Simulation summary

At the derived from HSE06, and from the study of doping limits (r2SCAN+rVV10, against HSE06's band edges) level, Li2MgSnSe4 (Pc) shows a separation of the n-type and p-type Fermi-level pinning energies of 1.15 eV.